Simulation summary

We ran HSE06-D3(BJ) on r2SCAN+rVV10 geometries on a parallel bilayer of WSi2N4 in AbBcBbA AbBcBbA stacking (under a vertical pressure of 1 GPa, sites lettered from the bottom, anions in capitals) (remark: not checked against measurements; sensitive to the layer spacing, which this method didn't relax) and found that its energy (enthalpy) relative to AbBcBbA BcCaCcB stacking is 112.06 meV per unit cell.
When a gain peak (mostly the O-H stretch of OH bonded to Ru and Si) in the infrared difference spectrum (after less before, reacting groups only, field normal to the surface, 20 cm-1 line width) of the step O-Ru(C5H5)* + HCOOH → O-Ru(O2CH)* + CpH (earlier: RuCp2 binds at O-H and loses Cp as CpH) on α-cristobalite SiO₂(101) surface with 4.9 single silanol groups per nm² (1.6 nm² cell) is calculated with r2SCAN+rVV10 (remark: such values missed their lab check in r2SCAN+rVV10; the product may have lower forms), the harmonic frequency is 3770 cm-1.
When Si(CH₃)₂(N(C(CH₃)(NCH₃))(CH₃))* → Si(CH₃)(N(C(CH₃)(NCH₃))(CH₃))* + CH₃* on the (0001) surface of cobalt is calculated with RPBE//rev-vdW-DF2 (remark: not checked against measurements), the reaction energy with each species adsorbed separately is 0.09 eV.
When gaseous HfCl2(OEt) (name: dichloro(ethoxo)hafnium) is calculated with binary-encounter-Bethe (BEB) theory on G0W0 levels//ωB97X-D3(BJ) (remark: not checked against measurements), the electron-impact TICS at 50 eV is 18.0 Å², the electron-impact TICS at 70 eV is 18.9 Å², the electron-impact TICS at 100 eV is 18.2 Å², the electron-impact TICS at 200 eV is 14.4 Å², the electron-impact TICS at 500 eV is 8.37 Å² and the electron-impact TICS at 1000 eV is 5.06 Å².
We ran r2SCAN with semicore states on an O atom (bonded to 2 In and 1 Zn at 1.82 to 2.07 Å) in a-In–Ga–Zn–O with cation ratio In:Ga:Zn = 3:1:1 (defect-free, quenched sample 6) (remark: such values missed their lab check; a learned potential made the glass) and found that its nuclear quadrupole coupling constant C_Q of ¹⁷O is 4.17 MHz.
We ran HSE06 on the Mg_Al-v_Al complex in theta-Al₂O₃ [No. 12] (charge -1, spin 3/2, on the Al site with 4 O at a mean 1.77 Å and the Al site with 6 O at a mean 1.93 Å, about Cs symmetry, nucleus: O with 2 Al at 1.90 Å, with the most spin) (remark: the ground state is unsure) and found that its ¹⁷O isotropic hyperfine coupling constant is -15.8 MHz, its axial component of the ¹⁷O hyperfine tensor, (A∥ − A_iso)/2 is -44.5 MHz, its CQ(¹⁷O) is -15.5 MHz, its quadrupolar asymmetry parameter ηQ is 0.23, its local spin population from Voronoi analysis is 0.907 electrons and its l = 0 projected spin population in the atom's PAW sphere is 0.013 electrons.
We ran r2SCAN+rVV10//rev-vdW-DF2 on the decomposition of adsorbed SiF to F and Si adatoms over cobalt/silicon-terminated CoSi₂(110) (remark: the same calculation in rev-vdW-DF2 missed its lab check) and found that its reaction barrier measured from the adsorbed reactant is 1.81 eV.
We ran RPBE ΔSCF on r2SCAN+rVV10 geometries on an In atom (in CH3In; bonded to C, and to 2 Ti of the surface) of the adsorbed product of the step InMe2* → InMe* + Me* (earlier: InMe3 dissociates at its bond to Me) on clean (100)-oriented TiN surface (coverage 0.86 per nm²) (remark: not checked against measurements; the program warned about the relaxation's electronic state; the product may have lower forms) and found that its work-function-corrected In 3d5/2 core-level shift relative to In bonded to 3 C in gaseous InMe3 (adsorbate-free surface Φ added) is -3.28 eV.
We ran harmonic transition-state theory on rev-vdW-DF2 on the reaction HfCpCl3* + H* → HfCpCl2* + HCl* on Si-terminated HfSi(210) (axes b < c < a) (remark: this method missed its lab check on barriers; a reactant or product has no intact minimum) and found that its log10 of the site-normalized forward rate constant in s⁻¹ at unit coverages, 200 °C is -6.9, its log10 of the site-normalized forward rate constant in s⁻¹ at unit coverages, 300 °C is -3.2 and its log10 of the site-normalized forward rate constant in s⁻¹ at unit coverages, 400 °C is -0.6.
We ran optB88-vdW//rev-vdW-DF2 on the cleavage of adsorbed SiICH₃ into adsorbed SiCH₃ and one I adatom on the Si-terminated (021) face of TiSi₂ in the C49 structure (lattice constants ordered a < c < b) (remark: the same calculation in rev-vdW-DF2 missed its lab check; only an estimate, as no saddle converged) and found that its reaction barrier measured from the adsorbed reactant is 0.19 eV.
When the aqueous Ga(OH)₂(H₂O)-PH₂ + HF reaction (Ga–P cleavage, GaP cluster model) (3 further explicit waters, etchant at 1 mol/L, direct path with no adduct) is calculated with PBE0-D3(BJ)/SMD//B3LYP-D4 (remark: this method missed its lab check; the change with temperature is unreliable; the metal has fewer neighbors than in many solids, so may react far more easily than its film; the metal may hold too few waters; ωB97M-V's barriers on metals are below measured ones), the log10 of the Eyring rate constant per bond (s⁻¹) at 80 °C and 1 M etchant is 1.9.
When the reaction Ta-N-H* + TiCl4 → Ta-N-TiCl3* + HCl (next cycle's ligand exchange; following N-H* + TaCl5 → N-TaCl4* + HCl and then N-TaCl4* + NH3 → N-TaCl3(NH2)* + HCl and then N-TaCl3(NH2)* + NH3 → N-TaCl2(NH2)2* + HCl and then N-TaCl2(NH2)2* + NH3 → N-TaCl(NH2)3* + HCl and then N-TaCl(NH2)3* + NH3 → N-Ta(NH2)4* + HCl; the grafted Ta is bonded to one NH of the surface) on (0001) face of β-Si₃N₄ bearing 6.0 NH₂ and 6.0 NH per 100 Å² (1.50 nm² cell) is calculated with RPBE//r2SCAN+rVV10 (remark: not checked against measurements), the ΔE_rxn (separated reactants → separated products) is 0.31 eV, the energy of reaction with all products still adsorbed, relative to the isolated reactants is 0.34 eV and the desorption energy of the gas-phase product is -0.03 eV.